DFT results

When neutral V_Ir in Co3Ir3Ru in P6_3/m, No. 176 (relative to the pure elements, supercell of 28 atoms) is calculated with DFT-HSE06 (remark: doubtful: it includes the strain energy of another functional's geometry), the formation energy is 1.13 eV.

We ran DFT-PBEsol on a neutral Sr vacancy in Sr2Pt4PdGa3 in P-4m2 (30-atom cell, from the pure elements) and found that its formation energy is 3.68 eV.

When a neutral Cd vacancy (site 4 of 4) in Cd4Hg3Se2Te5 in P1 (28-atom cell, from the pure elements) is calculated with DFT-r2SCAN, the formation energy is 2.64 eV.

When a neutral N vacancy in AlB3N4 in P-43m (64-atom cell, from the pure elements) is calculated with DFT-HSE06 (remark: doubtful: it includes the strain energy of another functional's geometry), the formation energy is 5.22 eV.

We ran BEEF-vdW on neutral H_i in ordered InAs0.4Sb0.6 in Cm, No. 8 (relative to the pure elements, supercell of 30 atoms) (remark: doubtful: it includes the strain energy of another functional's geometry) and found that its formation energy is 1.46 eV.

When a neutral Fe-on-Ti antisite (site 3 of 3) in Ti5FeN6 in C2/m (36-atom cell, from the pure elements) is calculated with MACE-MPA-0 (machine-learned potential) (remark: not the ground state), the formation energy is 3.62 eV.

When a neutral V vacancy (site 3 of 4) in V15Ru in Pm-3m (32-atom cell, Ru-rich) is calculated with DFT-r2SCAN, the formation energy is 2.82 eV.

We ran DFT-r2SCAN on neutral Ru_W in RuWNbTi in Pmmm, No. 47 (relative to the pure elements, supercell of 32 atoms) and found that its formation energy is -1.33 eV.